{"formula": "4H-SiC", "sg": "P63mc", "case": "interstitial hydrogen next to a missing carbon atom (H_i–v_C), quasi-cubic C site, spin moment 0 μB in charge state +1 and 1 μB in charge state 0", "xc": "r²SCAN", "remark": "such values missed their lab check", "0 K emission peak width (FWHM) for capture of a CBM electron by the +1 charge state [eV]": 0.37, "PL band width W(0 K) for hole capture by the 0 state [eV]": 0.39}